Simulation summary

## Cu₆Al₁₉S₃₂ (P4̄2m), (001)-oriented surface
r²SCAN results
work function φ: 5.5 eV

## Cs₃BS₃ (R3̄c)
r²SCAN results
shear modulus μ: 7 GPa
E: 17 GPa